Within hybrid DFT (HSE06), SrO3 (Aea2) is found to have a computed band gap of 4.52 eV.

Within TM, the neutral F_{i} defect in CrSb3S8 (#166) (24-atom supercell, referenced to the pure elements) (remark: doubtful: it includes the strain energy of another functional's geometry) is found to have a ΔE_f of -1.15 eV.

Within GAM, the neutral Vac_{Si} defect in CaIr2Si (#141) (32-atom supercell) is found to have a DOS within ~0.4 eV of E_F of 0.575 states/eV per atom.

Within DFT (r2SCAN), Pb substituting for Si in Hf3Si2 (P4/mbm) (1 in 12) is found to have an energy of substitution of 2.65 eV.

Within DFT-PBEsol, the neutral Vac_{Ge} defect (site 1 of 4) in Sn3Ge4SeTe6 (#8) (42-atom supercell) is found to have a mean outward displacement of first-shell atoms from the defect site of 0.006 angstrom and a largest displacement of a host atom of 0.167 angstrom.

Within DFT-PBEsol, Cu2ZnO4 (#227) is found to have a magnetization M of 0.48 μ_B/atom.

Within DFT-PBEsol, the Sn_{Ga} defect (site 2 of 3) in Sr2Ga3Al (#187) (substitution level 1/12) (remark: doubtful) is found to have an energy of substitution of -0.31 eV.

a (100)-oriented Ti2NbGe2 surface (#127) (13.6 Å thin film) was studied in BEEF-vdW, where its DOS within ~0.2 eV of E_F equals 0.829 states/eV per atom.

The neutral Fe_{Ni} defect (next to 4 Fe, 4 Ni and 4 Pt) in Fe3Pt2Ni3 (#47) (32-atom supercell, referenced to the pure elements) was studied in SevenNet-l3i5 (machine-learned potential), where its ΔE_f equals -0.26 eV.

Within hybrid DFT (HSE06), the Re_{V} defect in B2 VRu (#221) (substitution level 1/16) is found to have an energy of substitution of -0.41 eV.

NbRuN (P4/nmm) was studied in PET-OMat-S (machine-learned potential), where its G_VRH equals 149.1 GPa, its E_VRH equals 378.5 GPa, its elastic stiffness constant C11 equals 458.0 GPa, its elastic stiffness constant C12 equals 264.5 GPa, its elastic stiffness constant C13 equals 150.5 GPa and its elastic stiffness constant C33 equals 434.2 GPa.

Within DFT-PBEsol, a (001)-oriented Ti2V2C3 surface (#12) (9.9 Å thin film) is found to have a computed band gap of 0.00 eV.

Within DFT (r2SCAN), the Re_{Mo} defect in VMoC (#156) (dopant: Re, 25%) is found to have a DOS within ~0.4 eV of E_F of 0.475 states/eV per atom.

The neutral Ta_{Al} defect in TiTa5Al2C4 (#164) (48-atom supercell, referenced to the pure elements) was studied in r2SCAN+SOC (remark: doubtful: it includes the strain energy of another functional's geometry), where its ΔE_f equals 1.20 eV.

a (10-10)-oriented Co3Ni3Cu surface (#176) (11.3 Å thin film) was studied in DFT (LDA), where its WF equals 4.49 eV.

Within DFT (LDA), the (100) surface of CaPtGeSi2 (I4mm) (6.4 Å film) (remark: doubtful) is found to have a DOS within ~0.2 eV of E_F of 0.524 states/eV per atom.

Pb2MgGeSe2S2 (#5) was studied in DFT-PBEsol, where its formation energy equals -0.63 eV atom⁻¹.

Within hybrid DFT (HSE06), the neutral Va_{Ti} defect in TiV2Sn (#131) (32-atom supercell) is found to have a DOS within ~0.4 eV of E_F of 0.810 states/eV per atom.

WMo5N6 (R32) was studied in DFT (r2SCAN), where its DOS within ~0.4 eV of E_F equals 0.546 states/eV per atom.

Within hybrid DFT (HSE06), a (010)-oriented InGaS2 surface (#15) (11.9 Å thin film) is found to have a valence band maximum below the vacuum level of 6.00 eV.

NiSbTe (P213) was studied in hybrid DFT (HSE06) (remark: doubtful: it includes the strain energy of another functional's geometry), where its formation energy equals -0.26 eV atom⁻¹.

Within PET-OMAD-S (machine-learned potential), a neutral Ba vacancy (next to 4 Cu and 12 Ga) in Ba2CuGa7 (P4mm) (30-atom cell, from the pure elements) is found to have a ΔE_f of 3.11 eV.

Within PET-OMAD-S (machine-learned potential), the (110) surface of NbPdSi (Pnma) (8.1 Å film) is found to have a γ_surf of 2.38 J m-2.

Within DFT-PBEsol, a (100)-oriented MgLaPdSi2 surface (#119) (12.5 Å thin film) (remark: doubtful) is found to have a DOS within ~0.2 eV of E_F of 0.358 states/eV per atom.